| crystal | symmetry | system | functional | remark | result |
|---|---|---|---|---|---|
| Bi₂OS₂ | C2/m | - | r2SCAN+D3(BJ) | doubtful: it includes the strain energy of another functional's geometry | enthalpy of formation -0.8 eV atom⁻¹ |
| Au₂Ag₃Cu₂(100) slab | Cmmm | film thickness 10.2 Å | HSE06 hybrid DFT | doubtful: it includes the strain energy of another functional's geometry | γ_surf 1.0 J m⁻² |
| Sr2Cu4ZnSi3 | C222 | Ge substituting for Si (4-fold site), 1 in 9 | PET-OMat-S (machine-learned potential) | - | ΔE_sub -0.1 eV |
| MgCd2SeTe2 | Imm2 | Al substituting for Cd (next to 2 Se and 2 Te), 1 in 10 | optB88-vdW | - | calculated widest band gap in the vicinity of the Fermi level 0.938 eV; calculated occupied-unoccupied gap 0.000 eV |
| Ba3RuN3 | P63/m | (0001) surface, 10.9 Å film | DFT (PBEsol) | - | VBM depth below vacuum 2.4 eV |
| Rb₂TeO₂F₄ | I4/m | - | HSE06 hybrid DFT | - | calculated E_g^dir 5.417 eV |
| Ag5SnSe6 | C2/m | - | r2SCAN+rVV10 | - | N(E) within ~0.4 eV of E_F 0.423 states/eV per atom |
| TiMoGe₄(110) slab | F222 | film thickness 6.4 Å | r2SCAN meta-GGA | - | mean nearest-neighbour distance 2.513 Å; film thickness (nucleus to nucleus) 6.130 Å; minimum atomic pair distance r_min 2.481 Å |
| CaVO₂ | C2/m | Nb-on-vanadium substitution (Nb_{V}), sublattice concentration 1/8 | SCAN+rVV10 | - | max. atomic spin moment m_s 2.461 Bohr magnetons |
| NiSe₂V₂O₁₀ | P1̄ | neutral Se vacancy (Vac_{Se}), 30-atom supercell | OFR2 | - | total magnetization of the cell 2 Bohr magnetons; max. atomic spin moment m_s 0.974 Bohr magnetons |
| Ti10Ge3Si3 | Amm2 | - | DFT-LDA | - | N(E) within ~0.4 eV of E_F 0.741 states/eV per atom |
| Ca₂LaYIr₂Zn₂ | C2 | - | SevenNet-l3i5 (machine-learned potential) | - | enthalpy of formation -0.5 eV atom⁻¹ |
| In₂Te₅ | C2/m | two-dimensional crystal, 2-layer | DFT-LDA | - | VBM depth below vacuum 5.1 eV |
| Ba₂ThAg₂Se₅ | C2/m | La-on-Ba substitution (La_{Ba}), sublattice concentration 1/6 | r2SCAN meta-GGA | - | ΔE_sub 0.7 eV |
| Ti2IrAl3 | P63/mmc | Ag substituting for Ir, 1 in 6 | HSE06 hybrid DFT | doubtful | total magnetization of the cell 16.11 Bohr magnetons |
| Mg4Y5Ag | P4/mmm | neutral Y vacancy (site 2 of 3), 40-atom cell, from the pure elements | mBEEF | doubtful: it includes the strain energy of another functional's geometry | energy of formation 1.9 eV |
| Hf₂NbVN₄ | P3m1 | - | optB88-vdW | - | N(E) within ~0.4 eV of E_F 0.374 states/eV per atom |
| Sr2SnSb2 | P4/mbm | - | SCAN | - | N(E) within ~0.4 eV of E_F 0.492 states/eV per atom |
| In₅PAsSb₃ | Imm2 | - | DFT (PBEsol) | - | atomic volume 31 Å3/atom |
| Ti3Ir | Fm-3m | neutral B interstitial, 32-atom cell, Ir-rich | r2SCAN+rVV10 | - | energy of formation 0.5 eV |
| TiCoAl2 | - | (11-20) film, about 8 Å thick (on the ordered crystal's own axes), with Ga for the outermost Al | DFT (PBEsol) | - | vacuum work function 3.9 eV |
| TiV₃Mo₈ | P4̄m2 | - | r2SCAN meta-GGA | - | magnetic moment 0.2 Bohr magnetons per atom |
| Ga₂SSe₂(010) slab | Cm | film thickness 5.6 Å | DFT-LDA | - | electron affinity (EA) 4.2 eV |
| VSe₅ | - | Mo-on-vanadium substitution (Mo_{V}) in a sheet, sublattice concentration 1/6 | HSE06 hybrid DFT | - | total magnetization of the cell 5.517 Bohr magnetons; max. atomic spin moment m_s 1.409 Bohr magnetons |